First-principles data

- Sr2NbO3N (Cmcm, no. 63): r²SCAN energy separation ΔE to the next valence band 0.83 eV
- t-AlF3: r²SCAN energy separation ΔE to the next valence band 0.03 eV
- Y2SiI2 (R-3m, no. 166): r2SCAN+rVV10 energy separation ΔE to the next valence band 0.00 eV
- CuIn5Se8 (P-42m, no. 111): r2SCAN+rVV10 energy separation ΔE to the next valence band 0.00 eV
- Li4TeO5 (P-1, no. 2): r²SCAN energy separation ΔE to the next valence band 0.01 eV
- Tl4Mg3Cl10 (I4/mmm, no. 139): r2SCAN+rVV10 energy separation ΔE to the next valence band 0.00 eV
- C12H7ClFN3 (P-1, no. 2): r2SCAN+rVV10 energy separation ΔE to the next valence band 0.10 eV
- K2ZrBr2Cl4 (C2/m, no. 12): r2SCAN+rVV10 energy separation ΔE to the next valence band 0.00 eV
- Rb3HoTm2S6 (C2/m, no. 12): r2SCAN+rVV10 energy separation ΔE to the next valence band 0.00 eV
- Ba3ScP3 (Pnma): r2SCAN+rVV10 energy separation ΔE to the next valence band 0.00 eV
- SrNdCuS3 (Pnma, no. 62): r²SCAN energy separation ΔE to the next valence band 0.00 eV
- C9H11Br2NO2 (P-1): r2SCAN+rVV10 energy separation ΔE to the next valence band 0.26 eV
- RbCd(CO3)F (P-6c2, no. 188): r²SCAN energy separation ΔE to the next valence band 0.00 eV
- CsNi2Se3 (P-3m1, no. 164): r2SCAN+rVV10 energy separation ΔE to the next valence band 0.00 eV
- Na3La2YS6 (C2/m): r²SCAN energy separation ΔE to the next valence band 0.00 eV
- Cs5ScO4 (Pmmn, no. 59): r2SCAN+rVV10 energy separation ΔE to the next valence band 0.00 eV
- KGa3 (I-4m2, no. 119): r²SCAN energy separation ΔE to the next valence band 0.30 eV
- C10H6O4N4 (Fmmm, no. 69): r2SCAN+rVV10 energy separation ΔE to the next valence band 0.25 eV
- Rb4MgF6 (R-3c, no. 167): r²SCAN energy separation ΔE to the next valence band 0.00 eV
- K2TlAsF6 (P1, no. 1): r²SCAN energy separation ΔE to the next valence band 1.06 eV
- C7H11N3O3 (P-1): r2SCAN+rVV10 energy separation ΔE to the next valence band 0.06 eV
- K2CeSb2S6 (C2/m, no. 12): r2SCAN+rVV10 energy separation ΔE to the next valence band 0.44 eV
- RbK2LiCl4 (Cmcm, no. 63): r2SCAN+rVV10 energy separation ΔE to the next valence band 0.00 eV
- PdSb2F12 (P-1, no. 2): r2SCAN+rVV10 energy separation ΔE to the next valence band 0.72 eV